Simulation summary

PET-MAD-S 1.6 (machine-learned potential) gives RaLi4Sb2 (space group R-3m) (-1% biaxial strain in the (0001) plane) a lowest optical phonon frequency at Γ (imaginary shown as negative) of 46.11 cm^-1. WC gives InZr2S (space group R3m) an electronic DOS in a window of about ±0.2 eV centered on the Fermi energy of 0.546 states/eV per atom and a mean magnitude of the group velocity on the Fermi surface of 3.890 10⁵ m/s. HISS+SOC gives PtBaSi3 (space group I4mm) a volume per atom of 19.2 Å^3/atom. PBEsol predicts that V5Ta2 (space group I4/mmm) has an incompressibility of 198 GPa.